{"compound": "Mn₅B₃", "space_group": "No. 140", "method": "r²SCAN", "L*": 80, "CIE a*": 0.00, "b* value": 4, "metric chroma C*ab": 4}
{"compound": "Ba₂PtCuAl₄", "space_group": "No. 38", "method": "r²SCAN", "L*": 73, "CIE a*": 4, "b* value": 2, "metric chroma C*ab": 4}
{"compound": "NbPt₇", "space_group": "No. 12", "method": "r²SCAN", "L*": 86, "CIE a*": 1, "b* value": 1, "metric chroma C*ab": 2}
{"compound": "NaBa₂O", "space_group": "No. 67", "method": "r²SCAN+rVV10", "L*": 74, "CIE a*": 6, "b* value": 18, "metric chroma C*ab": 19}
{"compound": "Y2MgZn4Al3", "space_group": "P-4m2", "method": "r²SCAN", "L*": 80, "CIE a*": -1, "b* value": 4, "metric chroma C*ab": 4}
{"compound": "Ac2Mg6Si3", "space_group": "P-62m", "method": "r²SCAN", "L*": 82, "CIE a*": -1, "b* value": 4, "metric chroma C*ab": 4}
{"compound": "Pt₅Au₃", "space_group": "No. 65", "method": "r²SCAN", "L*": 87, "CIE a*": -1, "b* value": 7, "metric chroma C*ab": 7}
{"compound": "Pd₅PbSi", "space_group": "No. 123", "method": "r²SCAN", "L*": 83, "CIE a*": -2, "b* value": 4, "metric chroma C*ab": 4}
{"compound": "CeZnGa", "space_group": "No. 194", "method": "r²SCAN", "L*": 78, "CIE a*": -5, "b* value": 15, "metric chroma C*ab": 16}
{"compound": "Ba3Mg2Au4", "space_group": "C2/m", "method": "r²SCAN", "L*": 85, "CIE a*": -7, "b* value": 16, "metric chroma C*ab": 17}
{"compound": "IrPtP", "space_group": "No. 14", "method": "r²SCAN", "L*": 81, "CIE a*": 0.00, "b* value": 1, "metric chroma C*ab": 1}
{"compound": "SrPd3Tl2", "space_group": "P6/mmm", "method": "r²SCAN", "L*": 82, "CIE a*": -4, "b* value": 7, "metric chroma C*ab": 8}
{"compound": "Y₃RhIr₂ZnIn₂", "space_group": "No. 38", "method": "r²SCAN", "L*": 77, "CIE a*": 2, "b* value": 0.00, "metric chroma C*ab": 2}
{"compound": "BaCu₅AgP₂", "space_group": "No. 123", "method": "r²SCAN", "L*": 73, "CIE a*": -3, "b* value": 9, "metric chroma C*ab": 10}
{"compound": "Y₆Ir₂In", "space_group": "No. 71", "method": "r²SCAN", "L*": 78, "CIE a*": -3, "b* value": 6, "metric chroma C*ab": 7}
{"compound": "LaRu₂Sn₂B", "space_group": "No. 123", "method": "r²SCAN", "L*": 70, "CIE a*": 4, "b* value": -4, "metric chroma C*ab": 5}
{"compound": "LiLuCuAl", "space_group": "No. 216", "method": "r²SCAN", "L*": 74, "CIE a*": 0.00, "b* value": 3, "metric chroma C*ab": 3}
{"compound": "Ba₂Pt₃Zn₆", "space_group": "No. 189", "method": "r²SCAN", "L*": 81, "CIE a*": 3, "b* value": 4, "metric chroma C*ab": 5}
{"compound": "ScMgCu4In2", "space_group": "P4/mmm", "method": "r²SCAN", "L*": 82, "CIE a*": -1, "b* value": 11, "metric chroma C*ab": 12}
{"compound": "La₃Ni₂Si₃", "space_group": "No. 63", "method": "r²SCAN", "L*": 73, "CIE a*": 0.00, "b* value": 1, "metric chroma C*ab": 1}
{"compound": "YMgPt₂", "space_group": "No. 123", "method": "r²SCAN", "L*": 85, "CIE a*": 0.00, "b* value": 10, "metric chroma C*ab": 10}
{"compound": "Ca₂PtSb", "space_group": "No. 11", "method": "r²SCAN+rVV10", "L*": 74, "CIE a*": -1, "b* value": 1, "metric chroma C*ab": 1}
{"compound": "Al", "space_group": "No. 139", "method": "r²SCAN", "L*": 98, "CIE a*": 0.00, "b* value": 0.00, "metric chroma C*ab": 0.00}
{"compound": "La2Pt8B", "space_group": "Amm2", "method": "r²SCAN", "L*": 82, "CIE a*": 1, "b* value": 5, "metric chroma C*ab": 5}